Simulation summary

crystal & space group & case & theory & remark & result \\
\hline
aqueous oxidation of the Si-Si bond of Si(OH)-Si at a corner of a ten-atom cage cut from silicon and capped with H, as on a (111) face (a cluster model of silicon) by HO2⁻ & - & extra explicit H2O: 3, etchant: 1 mol/L, reaction type: multistep oxidation & ωB97M-V/C-PCM//B3LYP-D4 & this method missed its lab check; the change with temperature is unreliable & log10(k$_{Eyring}$/s⁻¹) per bond at 80 °C with 1 mol/L etchant 6.8 \\
amorphous form of InGaZnO$_4$ & - & O atom (bonded to 1 Ga and 2 Zn; 3.81 Å from the defect) at an O vacancy (charge 0; the missing O was bonded to 2 In and 1 Zn; nearest metals In at 1.7 Å, In at 2.0 Å, Zn at 2.6 Å, Ga at 3.4 Å and Ga at 3.7 Å) & DFT-r2SCAN & such values missed their lab check; a learned potential made the glass & ¹⁷O QCC (C_Q) 4.41 MHz; electric field gradient asymmetry parameter 0.09 \\
SiO$_2$ (amorphous, low density) & - & one Ar atom, guest in the most stable position of one cell, its centre 3.52 Å from the nearest atom of the empty glass, nearest guest–host pair Ar–O at 3.52 Å & rev-vdW-DF2 on r2SCAN+rVV10 geometries & not checked against measurements; the glass is a bond-switching model & dissolution energy (referenced to the free gas, negative if favorable) -0.22 eV \\
Si(111) terminated with one H per outermost Si atom & - & etch step (*Si)2SiF2 + F2(g) → (*Si)SiF3 + *SiF (F2 breaking the Si-Si back bond; once the site has reacted with 1 HF), simulation cell with a 1.15 nm² cross-section parallel to the surface & RPBE//r2SCAN+rVV10 & not checked against measurements; a ligand bridges two atoms, which the equation doesn't show; other bonds change too & product energy with respect to the separated reactants -5.00 eV \\
the reaction Al(N(CH3)2)3* + NiCl2* → Al(N(CH3)2)3Cl* + NiCl* on Al/Ni-terminated NiAl(110) & - & - & optB88-vdW//rev-vdW-DF2 & this method puts whole depositions too far uphill & reaction energy at infinite separation of the adsorbed species 0.19 eV \\
first intermediate in the aqueous cleavage of the Si-O bond of Si(OSiH3)2(OH)-OSiH3 (a cluster model of SiO2) by water (helped by F⁻) & - & 3 further explicit waters, etchant at 1 mol/L, associative path; at this point: adduct & B3LYP-D4/C-PCM & - & Si–O(leaving group) distance 1.733 Å \\
BHCl$_2$* → BCl$_2$* + H* on Mo(110) & - & - & optB88-vdW//rev-vdW-DF2 & not checked against measurements & reaction energy at infinite separation of the adsorbed species 0.11 eV \\
RhF on B-precovered Rh(111) (23.8 B/nm²) & - & 1.01 nm² of surface per periodic cell & rev-vdW-DF2 & the surface itself rearranges; a bond is so stretched that an adsorbate may be little more than its pieces; the layer rearranges into a lower form than its reference; the layer has a lower arrangement that the search missed & total net Bader charge summed over the adsorbate atoms -0.91 e; adsorbate-induced work function change -0.08 eV; top harmonic vibrational frequency of the adsorbed species 591 cm^-1 \\
clean W(110) & - & reaction C2H3O2* + NH3 → AcOH + NH2* at a full inhibitor layer of acetic acid (bound by AcOH → C2H3O2* + ½ H2; 7.4 per nm²), cell footprint 1.48 nm² & r2SCAN+rVV10 & this method missed its lab check on layers' densities and losses & energy barrier with respect to the adsorbed state 1.57 eV; ΔE$_{TS}$ (vs. separated reactants) 1.37 eV; ΔE$_{rxn}$ (separated reactants → adsorbed products) 1.09 eV; overall energy change of reaction from isolated reactants to isolated products 1.93 eV; reaction energy from the separated reactants to the separated products, with the surface annealed 1.15 eV; E$_{des}$ of the gaseous product 0.84 eV \\
NiCl$_2$(10-14) surface & - & reaction Ni(THF)2* + 2 Cl* → Ni vacancy + NiCl2(THF)2(g) at a top Ni atom (originally bonded to 5 Cl), simulation cell with a 1.44 nm² cross-section parallel to the surface & RPBE//r2SCAN+rVV10 & not checked against measurements & E$_{des}$(etch product) 0.09 eV \\
polar Pca2₁ phase of ZrO$_2$ with 12.5 cat.% In and 12.5 cat.% Nb & - & 0 GPa, Zr$_{24}$In$_4$Nb$_4$O$_{64}$ quasirandom supercell, single configuration & DFT-PBEsol & not checked against measurements & average ion-clamped dielectric constant ε$_∞$ 5.67 \\
SiClCH3 adsorbed on Si-terminated TiSi(210) (axes b < c < a) & - & - & rev-vdW-DF2 & this method missed its lab check & E$_{form}$ using CH$_4$, SiH$_4$, HCl and H$_2$ gases as references -1.48 eV \\
polar Pca2₁ Hf$_{0.5}$Zr$_{0.5}$O$_2$ containing Gd on 12.5% of cation sites together with compensating O-site vacancies on 3.12% of O sites & - & 0 GPa, Hf$_{14}$Zr$_{14}$Gd$_4$O$_{62}$ quasirandom supercell, single configuration & DFT-r2SCAN & not checked against measurements & average ion-clamped dielectric constant ε$_∞$ 4.73 \\
gas-phase dissociation Si(OMe)(OEt)⁺ → Si(OEt)⁺ + OCH3 & - & - & ωB97M-V//ωB97X-D3(BJ) & not checked against measurements & D(0 K) 2.21 eV \\
the reaction Me-amd* + HCOOH* → HMe-amd* + HCOO* on Ru(10-11) & - & HMe-amd: N,N'-dimethylacetamidine, Me-amd: N,N'-dimethylacetamidinate & RPBE//rev-vdW-DF2 & - & energy barrier measured from the isolated adsorbed reactants 0.56 eV \\
amorphous In-Ga-Zn oxide (In:Ga:Zn = 2:1:1) & - & Ga atom (neighbours O at 1.84, 1.88, 1.88 and 1.93 Å; nearest metal In at 3.16 Å), defect-free, quenched sample 6 & DFT-r2SCAN & not checked against measurements; a learned potential made the glass & Ga 1s binding energy shift in the initial-state approximation, relative to the Ga mean in the pristine film 0.13 eV \\
the gas-phase dissociative electron attachment e⁻ + SnCl(NH2)2 → SnCl(NH2)⁻ + NH2 & - & - & B2GP-PLYP-D3(BJ)//ωB97X-D3(BJ) & not checked against measurements & reaction threshold energy from thermochemistry at 0 K 0.30 eV \\
polar Pca2₁ Hf$_{0.5}$Zr$_{0.5}$O$_2$ containing Ca on 9.38% of cation sites together with compensating O-site vacancies on 4.69% of O sites & - & zero pressure, single Zr$_{15}$Hf$_{14}$Ca$_3$O$_{61}$ SQS realization, lowest switching path found with all atoms free to move independently, 32 f.u. & r2SCAN+rVV10 & not checked against measurements; a more distorted form of the stress-free polar phase is lower & polarization reversal barrier 0.1 meV per formula unit \\
formation of the Fe(CO)(NO)⁺/NO⁻ ion pair in electron collisions with free Fe(CO)(NO)$_2$ molecules & - & - & r2SCAN-D4//ωB97X-D3(BJ) & not checked against measurements; a ground state's spin is unsure & reaction threshold energy from thermochemistry at 0 K 9.83 eV \\
gaseous CoCl2(NCMe)⁺ & - & quintet, cation of: (acetonitrile)dichlorocobalt & r2SCAN-D4//ωB97X-D3(BJ) & the triplet is spin-contaminated, so the true gap may differ much & quintet-to-triplet electronic energy change 0.97 eV \\
gas-phase formation of MoH(O)$_2$F and SiH$_3$SiH$_2$F from MoO$_2$F$_2$ and Si$_2$H$_6$ via ligand exchange & - & - & r2SCAN-D4//ωB97X-D3(BJ) & not checked against measurements & enthalpy of reaction at 298 K 23.7 kJ/mol \\
bare, unpassivated (100) TiN & - & C atom (in C8H10O2Ru; bonded to 3 C and Ru; one of 2 alike) of the adsorbed product of the step Ru(dmbd)(CO)3 → Ru(dmbd)(CO)2* + CO* (dmbd = 2,3-dimethylbutadiene), coverage = 0.86/nm2 & RPBE ΔSCF on r2SCAN+rVV10 geometries & its lab check passed, but had no case like this; the product may have lower forms; a charge-transfer final state, so the main line may lie higher & C 1s binding energy (referenced to the Fermi level, calibrated to one measured line) 284.98 eV \\
P42/mnm phase of SnO$_2$ in which hydrogen substitutes for 1.56% of the oxygen atoms (8.6×10²⁰ dopants per cm³) & - & periodically doped with neutral impurities, r2SCAN cell parameters from before doping, excluding SOC & HSE06 on r2SCAN geometries & not checked against measurements & electron–dopant scattering potential (rms matrix element × cell volume) for states 0.66 Å⁻¹ apart and 1.28 eV from the band edge 200 eV Å³ \\
bare Pnma-NiSi(010) (shortest cell edge along b) & - & Si atom (in SiH2; bonded to 2 H, and to 2 Si of the surface) of reacted SiH2I2 (split into SiH2 (on Ni and Si), I (on Ni) and I (on Si)), coverage = 0.89/nm2 & RPBE ΔSCF on r2SCAN+rVV10 geometries & not checked against measurements; the thin slab distorts; the surface is metastable, as it has a lower form; other products may be lower & Si 2p3/2 core-level shift (CLS) referenced to Si with 2 H and 2 I neighbors in the free SiH$_2$I$_2$ molecule, with the adsorbate-free substrate's work function added -3.67 eV \\
bixbyite In$_2$O$_3$ & #206 & complex formed by Ge replacing In and an interstitial F atom, ground-state structure at each charge state q & DFT-HSE06 & not checked against measurements & change in defect formation energy at -1.5% volumetric strain under hydrostatic deformation, charge state 0 -72 meV; change in defect formation energy at +1.5% volumetric strain under hydrostatic deformation, charge state 0 66 meV; ΔE$_f$ at -2% biaxial strain in the (001) plane, lowest-energy defect orientation, q = 0 -103 meV; ΔE$_f$ at +2% biaxial strain in the (001) plane, lowest-energy defect orientation, q = 0 88 meV; strain-induced shift in formation energy for the lowest-energy defect orientation, uniaxial stress along [110], -1% strain, q = 0 -61 meV; strain-induced shift in formation energy for the lowest-energy defect orientation, uniaxial stress along [110], +1% strain, q = 0 -35 meV \\
otherwise H-covered Si(001)-2×1 & - & reaction NH3(g) → NH2* + H* (dissociative adsorption; NH2 goes to the Si atom and H to the Ge atom) at the two atoms of one dimer (bare Si and bare Ge), 2.36 nm² cell & transition-state theory on ωB97M-V//r2SCAN+rVV10 & r2SCAN+rVV10 missed its lab check on barriers & common logarithm of the barrier-crossing frequency per free site, in s⁻¹, from the gas at 1 Torr and 600 °C 4.5; common logarithm of the barrier-crossing frequency per free site, in s⁻¹, from the gas at 1 Torr and 800 °C 4.2; common logarithm of the barrier-crossing frequency per free site, in s⁻¹, from the gas at 1 Torr and 1000 °C 4.0; base-10 logarithm of the rate constant (s⁻¹) at 400 °C, with the adsorbed state as the initial state 5.1; base-10 logarithm of the rate constant (s⁻¹) at 600 °C, with the adsorbed state as the initial state 6.9; base-10 logarithm of the rate constant (s⁻¹) at 800 °C, with the adsorbed state as the initial state 8.0 \\
polar Pca2₁ HfO$_2$ containing Gd on 6.25% of cation sites together with compensating O-site vacancies on 1.56% of O sites & - & ε$_{biax}$ = +1%, (111) film, one Hf$_{30}$Gd$_2$O$_{63}$ SQS, monodomain, axes: 1 long, 3 along P (P = 0 in fluorite) & DFT-PBEsol & not checked against measurements & e33 piezoelectric coefficient -1.24 C/m2; e31 piezoelectric coefficient -1.70 C/m2; e32 piezoelectric coefficient -1.44 C/m2; e15 piezoelectric coefficient -0.27 C/m2; e24 piezoelectric coefficient 0.65 C/m2 \\
the reaction MoNCl3* → MoCl3* + N* on Mo/N-terminated β-Mo2N(001) & - & - & harmonic transition-state theory on r2SCAN+rVV10//rev-vdW-DF2 & the same calculation in rev-vdW-DF2 missed its lab check on barriers; a lower path, on which other bonds change too, may exist; a much lower path may exist & log10 of the forward rate coefficient in s⁻¹ at 200 °C -4.8; log10 of the forward rate coefficient in s⁻¹ at 300 °C -1.6; log10 of the forward rate coefficient in s⁻¹ at 400 °C 0.6; log10 of the site-normalized backward rate constant in s⁻¹ at unit coverages, 300 °C 2.1 \\
amorphous In-Ga-Zn oxide (In:Ga:Zn = 4:2:3) & - & Ga atom (neighbours O at 1.82, 1.84 and 1.86 Å; nearest metal Zn at 2.81 Å; 1.65 Å from the defect) with the most spin in its sphere at an O vacancy (charge +1; the missing O was bonded to 1 In, 1 Ga and 1 Zn; nearest metals Ga at 1.7 Å, In at 2.0 Å, Zn at 2.3 Å, In at 3.2 Å and Zn at 3.4 Å) & HSE06 on r2SCAN geometries & a learned potential made the glass; this form is never the stable one in HSE06 & s-channel spin population in the atom's projector augmented-wave sphere 0.060 electrons; p-orbital spin population in the atom's PAW sphere 0.094 electrons; net spin of d character in the atom's projector augmented-wave sphere 0.010 electrons \\
solid Ti(C7H7)(C5H5) (C7H7 has SMILES C1=CC=C[CH-]C=C1) & - & molecular crystal, space group Pnma, 4 formula units per primitive cell, hypothetical packing copied from the Zr analogue & PBE0-D4//rev-vdW-DF2 & the same calculation in rev-vdW-DF2 missed its lab check on differences between like compounds & static energy of sublimation ΔE$_{sub}$, phonons and molecular vibrations excluded 89.0 kJ/mol; solid-to-gas enthalpy change at 298 K 82.9 kJ/mol; D4 vdW part of the vibrationless sublimation energy 87.6 kJ/mol \\
rhombohedral YOF & #166 & C replacing O, μ$_i$ = μ$_i$(pure element) for every species & DFT-HSE06 & an unsure finite-size correction; not checked against measurements & defect formation energy of the +6 charge state for E$_F$ at the valence band edge -7.68 eV \\
the reaction N2H4(g) → 2 H2(g) + N2(g) & - & - & optB88-vdW//rev-vdW-DF2 & not checked against measurements & reaction energy (electronic) -0.34 eV; Δ$_r$G at 200 °C, p$_i$ = 1 bar for every gas -2.00 eV; Δ$_r$G at 300 °C, p$_i$ = 1 bar for every gas -2.25 eV; Δ$_r$G at 400 °C, p$_i$ = 1 bar for every gas -2.51 eV \\